At the r2SCAN meta-GGA level, substitutional Mg on the Hf site next to a vacant O site in monoclinic hafnium(IV) oxide (remark: the host may rearrange around Mg_Hf–v_O(+2)) shows a binding energy E_b (Mg_Hf× + Va_O•• ⇌ (Mg_Hf-Va_O)••, positive = bound) of 1.04 eV.
According to HSE06 hybrid DFT, O on C's site next to interstitial N in 4H-SiC (P63mc) (remark: O_C–N_i(0) can rearrange into a lower defect; O_C–N_i can rearrange into a lower defect; N_i can rearrange into a lower defect) has a binding energy E_b (Fermi energy at the conduction band edge, positive = bound) of 2.11 eV and a binding energy E_b (neutral defects, positive = bound) of 3.20 eV.
At the HSE06 hybrid DFT level, substitutional Sc on the Ga site next to substitutional Sn on the Ga site in wurtzite gallium mononitride shows a binding energy E_b (Fermi energy at the valence band edge, positive = bound) of 0.00 eV, a binding energy E_b (Fermi energy at mid-gap, positive = bound) of 0.00 eV, a binding energy E_b (Fermi energy at the conduction band edge, positive = bound) of 0.00 eV and a binding energy E_b (neutral defects, positive = bound) of 0.00 eV.
According to HSE06 hybrid DFT, Ga on Zr's site next to Nb on Zr's site in monoclinic ZrO2 (P21/c) has a binding energy E_b (Ga_Zr× + Nb_Zr• ⇌ (Ga_Zr-Nb_Zr)•, positive = bound) of 0.15 eV, a binding energy E_b (Ga_Zr′ + Nb_Zr• ⇌ (Ga_Zr-Nb_Zr)×, positive = bound) of 0.39 eV, a binding energy E_b (Ga_Zr′ + Nb_Zr× ⇌ (Ga_Zr-Nb_Zr)′, positive = bound) of 0.09 eV and a binding energy E_b (Ga_Zr′ + Nb_Zr′ ⇌ (Ga_Zr-Nb_Zr)′′, positive = bound) of -0.09 eV.
According to HSE06 hybrid DFT, substitutional Cl on the O site next to the O self-interstitial in alpha-aluminum(III) oxide (R3̄c) (remark: Cl_O–O_i(+5) can rearrange into a lower defect; Cl_O–O_i(+5) has rearranged away from the named sites; Cl_O–O_i(+5) may not be converged; the host may rearrange around O_i(+2)) has a binding energy E_b (Fermi energy at the valence band edge, positive = bound) of 0.12 eV.
According to r2SCAN meta-GGA, substitutional C on the O site next to substitutional Mg on the Si site in α-quartz silicon(IV) oxide has a binding energy E_b (C_O× + Mg_Si′ ⇌ (C_O-Mg_Si)′, positive = bound) of 1.47 eV and a binding energy E_b (C_O× + Mg_Si′′ ⇌ (C_O-Mg_Si)′′, positive = bound) of -0.61 eV.